Simulation summary

amorphous In-Ga mixed oxide with a molar In-to-Ga ratio of 3:1, In atom (bonded to 5 O; to 6 O without the defect; 2.33 Å from the defect) at interstitial H (charge -1; as a hydroxyl; nearest metals In at 2.3 Å, In at 2.4 Å, In at 2.7 Å, In at 2.9 Å and In at 2.9 Å) by DFT (r2SCAN) (remark: not checked against measurements; a learned potential made the glass; metals trap two of the electrons, and in HSE06 such forms are almost never as stable as charge +1; without the cell's charged background, about 0.2 eV higher per unit of positive charge; with the core hole its sign may differ) -> initial-state In 1s binding-energy shift (relative to its element's mean in the defect-free film) 0.28 eV, initial-state In 1s binding-energy shift (relative to the same atom without the defect) -0.18 eV
CuAu-I ordered GaInAs2 (P-4m2, No. 115), nearest-neighbor Si_In–H_i pair, In and Ga in alternate (001) planes (the real alloy is mostly random), charge 0, Cs symmetry, local vibrational mode: the highest of 5, mainly a stretch of Si-H by RPBE at r2SCAN's lattice -> harmonic wavenumber (64-site cell, one k-point) 1868 cm-1
monoclinic HfO2(001) between Ti3AlC(001) electrodes, Si on Hf's site (2.9 Å into the monoclinic HfO2(001) from the electrode's outer plane; nearest its centre are Si at 0.0 Å, O at 1.6 Å and O at 1.6 Å) in a stack by PBEsol on r2SCAN geometries (remark: atoms' shifts narrowly missed their lab check; one small model of the interface; the stack's own moments are left out) -> initial-state O 1s binding-energy shift caused by the defect (one atom 3.2 Å from the defect's centre, the higher in value of 2 sorts there) -0.02 eV, initial-state Hf 4f binding-energy shift caused by the defect (one atom 3.3 Å from the defect's centre) 0.09 eV, initial-state Ti 2p binding-energy shift caused by the defect (one atom 3.4 Å from the defect's centre) 0.23 eV, initial-state Hf 4f binding-energy shift caused by the defect (one atom 3.4 Å from the defect's centre) 0.07 eV, initial-state Ti 2p binding-energy shift caused by the defect (one atom 3.5 Å from the defect's centre) -0.07 eV, initial-state Hf 4f binding-energy shift caused by the defect (one atom 3.5 Å from the defect's centre) 0.03 eV
reaction Fe(CO)2(NO)(g) + e⁻ → Fe(CO)2(g) + NO⁻(g) by CCSD(T)//ωB97X-D3(BJ) (remark: not checked against measurements; some of this molecule's thresholds have a large triples correction; spin-contaminated) -> thermochemical threshold energy at 0 K 2.03 eV
reaction Al(Cp)* → Al* + (Cp)* on Al-terminated Ni2Al3(10-11) by optB88-vdW//rev-vdW-DF2 (remark: the same calculation in rev-vdW-DF2 missed its lab check) -> activation barrier from the adsorbed reactant 0.22 eV, energy of the transition state relative to the gas-phase reactant -1.47 eV
theta-Al2O3, nearest-neighbor Hf_Al–Hf_Al pair, charge +1, spin 1/2, on the Al site with 6 O at a mean 1.93 Å and the Al site with 6 O at a mean 1.93 Å, about Cs symmetry, nucleus: Hf with 6 O at 2.02 to 2.15 Å, part of the defect and with the most spin, mean of 2 alike by PBEsol on HSE06 geometries -> net spin on the atom (in its Voronoi cell) 0.333 electrons
adsorbate-free Ni(111) surface, ordered monolayer of the alkyne C12H5F17 (R-C≡CH → RCC* + ½ H2, R = 1H,1H,2H,2H-perfluorodecyl), 3.21 molecules per nm², 1 per cell by BEEF-vdW on rev-vdW-DF2 geometries (remark: this kind of calculation missed its lab check; such changes were mostly too negative) -> change in work function on coating 0.06 eV
orthorhombic Pmc2₁ MgZnO2 with Cl at 1.3×10²¹ cm⁻³ on 3.12% of O sites, ordered alloy, periodic array of neutral dopants, site beside 2 Mg and 2 Zn, at the undoped r2SCAN lattice, site symmetry m, no spin-orbit coupling by LAK on r2SCAN geometries (remark: the same calculation in HSE06 missed its lab check; another form is close in energy, and other methods may prefer it) -> rise of the absorption edge (undoped host with as many electrons in rigid bands) 1.094 eV, optical effective mass (undoped host with as many electrons in rigid bands) 0.505 m_e, unscreened plasma energy (undoped host with as many electrons in rigid bands) 1.90 eV
AlRh (Pm-3m, No. 221), in tension along [100], other stresses relaxed by DFT (r2SCAN) -> transverse strain (along [010], at 15% tensile strain) -4.6 %, transverse strain (along [010], at 17.5% tensile strain) -5.2 %, transverse strain (along [010], at 20% tensile strain) -5.8 %, transverse strain (along [010], at 22.5% tensile strain) -6.4 %, transverse strain (along [010], at 25% tensile strain) -7.0 %
protolysis reaction WBr5(g) + HN(CH3)2(g) → W(N(CH3)2)Br4(g) + HBr(g) by ωB97X-D3(BJ) -> activation entropy at 298 K and 1 bar (from separated reactants, doublet path) -181.8 J/(mol K), zero-point contribution to the activation enthalpy (from separated reactants, doublet path) -10.2 kJ/mol
bare Ru(0001), band of the bend of CH bonded to two C and Ru (mixed with the bend of CH bonded to two C; the 3rd highest in wavenumber of 6 such; 2 modes per cell) at the reacting site before the step C5H5* + H* → CpH (earlier: CpH dissociates at a bond to H), 1.0 nm² cell by rev-vdW-DF2 (remark: such values missed their lab check in r2SCAN+rVV10) -> harmonic wavenumber (intensity-weighted mean) 1025 cm-1
amorphous Ga-Zn mixed oxide with a molar Ga-to-Zn ratio of 1:1, O atom (bonded to 1 Ga and 3 Zn; 3.15 Å from the defect) at interstitial H (charge +1; as a hydroxyl; nearest metals Zn at 2.3 Å, Zn at 2.3 Å, Ga at 2.4 Å, Zn at 2.5 Å and Ga at 3.0 Å) by DFT (r2SCAN) (remark: not checked against measurements; a learned potential made the glass; without the cell's charged background, about 0.2 eV higher per unit of positive charge; with the core hole its sign may differ) -> initial-state O 1s binding-energy shift (relative to its element's mean in the defect-free film) 0.58 eV, initial-state O 1s binding-energy shift (relative to the same atom without the defect) 0.27 eV
p(2×2)-reconstructed clean Si(100) with buckled dimers, one impact of a neutral 75 eV Ar atom, incident along the normal, aimed at a point 0.1 Å from the middle of the widest gap between the top atoms, on a line that passes 2.00 Å from Si 1.4 Å below the top and 0.10 Å from Si 2.7 Å below the top, slab at 0 K, depths below the host's highest atom, negative above it by r2SCAN molecular dynamics (remark: one trajectory, not a mean) -> distance from the projectile to its nearest atom (at 0.7 fs) 3.79 Å, distance from the projectile to its nearest atom (at 4.1 fs) 3.46 Å, distance from the projectile to its nearest atom (at 7.5 fs) 3.06 Å, distance from the projectile to its nearest atom (at 10.9 fs) 2.61 Å, distance from the projectile to its nearest atom (at 14.4 fs) 2.25 Å, distance from the projectile to its nearest atom (at 18 fs) 1.64 Å
amorphous Ga-Zn oxide (Ga:Zn = 5:1), O atom (bonded to 3 Ga at 1.87 to 1.92 Å) (the higher in coupling of 2 such), defect-free, quenched sample 5 by DFT (r2SCAN) (remark: such values missed their lab check; a learned potential made the glass) -> quadrupole coupling C_Q of ¹⁷O 5.26 MHz, field-gradient asymmetry η 0.49
GaN, nearest-neighbor In_Ga–Zn_Ga pair, net spin 1 μB at charge 0 and 0 μB at charge -1 by DFT (r2SCAN) (remark: from an extrapolated curve; such barriers missed their lab check, and real ones can be far lower) -> classical capture barrier from the configuration-coordinate curves (hole capture at charge -1) 0.00 eV
SiF2I* → SiFI* + F* on Co/Si-terminated CoSi2(110) by rev-vdW-DF2 (remark: not checked against measurements) -> reaction energy (each species adsorbed separately) 0.54 eV
amorphous-phase InGaZnO4, O vacancy holding one H (charge 0; as H on metal; the missing O was bonded to 3 In and 1 Zn; nearest metals Zn at 1.8 Å, In at 2.2 Å, In at 2.4 Å, In at 2.4 Å and Ga at 3.7 Å) by DFT (r2SCAN) (remark: not checked against measurements; a learned potential made the glass; it may ionize in a larger cell; this form is never the stable one in HSE06) -> standard deviation of the whole ESR pattern from In, Ga and H hyperfine splittings 647.8 mT, standard deviation of the whole ESR pattern from In, Ga and H hyperfine splittings (without the nucleus that adds most) 63.2 mT, participation ratio of the spin (as a share of a cell of about 170 atoms) 0.041
shorted FeCAP made of (001)-oriented Pca21 HfO2 and Mo(110) electrodes, 8 cation planes thick, bcc Mo strained to fit the film, abrupt single-domain model, polarization counted from cubic fluorite, polarized from bottom to top, with one O moved from the film's outermost layer into the electrode at the top interface, one per 79 Å², neutral cell by r2SCAN+rVV10 (remark: not checked against measurements) -> distance from the emptied site to the nearest O (after relaxation) 1.84 Å, distance from the emptied site to the nearest Mo (after relaxation) 2.02 Å, distance from the emptied site to the nearest Hf (after relaxation) 1.96 Å, distance from the moved O to the nearest Mo (after relaxation) 2.01 Å
3C-SiC (F-43m), Si on C's site, net spin 1 μB at charge +1 and 0 μB at charge 0 by HSE06 + one-dimensional multiphonon theory (remark: the carrier changes its orbital on the way; other routes probably dominate; such values missed their lab check badly, and real capture can be far faster) -> direct multiphonon capture cross-section at 300 K (electron capture at charge +1) 1e-22 cm², direct multiphonon capture cross-section at 150 K (electron capture at charge +1) 7.9e-23 cm², direct multiphonon capture cross-section at 450 K (electron capture at charge +1) 3e-22 cm², direct multiphonon capture coefficient at 300 K (electron capture at charge +1) 2.1e-15 cm³/s, activation energy of the capture cross-section near 300 K (electron capture at charge +1) 0.04 eV
hcp-Hf (21-34) twin GB by r2SCAN + Landauer transport (remark: this method missed its lab check) -> specific resistance 2.08 fΩ m², mean electron reflection probability 52.9 %, Landauer conductance per area 0.2537 ×10¹⁵ S/m²
2H-WS2 (P63/mmc), interstitial H, net spin 0 μB at charge +1 and 1 μB at charge 0, in a metastable form at charge +1 by DFT (r2SCAN) (remark: one vibration describes it poorly; from an extrapolated curve; such barriers missed their lab check, and real ones can be far lower) -> classical capture barrier from the configuration-coordinate curves (electron capture at charge +1) 0.04 eV, Marcus capture barrier (electron capture at charge +1) 0.01 eV, Marcus capture barrier (hole capture at charge 0) 0.01 eV
ZrSiO4 (I41/amd), F on O's site next to F on O's site, charge +1, spin 1/2, about C2 symmetry, nucleus: Si with 4 O at 1.61 to 1.63 Å, 3.6 Å from the atom with the most spin, mean of 2 alike by r2SCAN on HSE06 geometries (remark: this charge is never the stable one) -> net spin on the atom (in its Voronoi cell) 0.006 electrons
Si0.5Ge0.5(100)-2×1 passivated with one chlorine atom per dimer atom, one impact of a neutral 50 eV Ar atom, incident along the normal, aimed at a point 0.1 Å from the highest Si atom, on a line that passes 0.64 Å from Cl 1.9 Å above the top and 0.10 Å from Si at the top, slab at 0 K, depths below the host's highest atom, negative above it by r2SCAN molecular dynamics (remark: one trajectory, not a mean) -> kinetic energy of the slab (at 599.2 fs) 7.62 eV
monoclinic HfO2 (P21/c, No. 14), nearest-neighbor Si_Hf–W_Hf pair, net spin 0 μB at charge +2 and 1 μB at charge +1 by HISS (remark: such barriers missed their lab check, and real ones can be far lower) -> classical capture barrier from the configuration-coordinate curves (electron capture at charge +2) 1.05 eV, Marcus capture barrier (electron capture at charge +2) 1.06 eV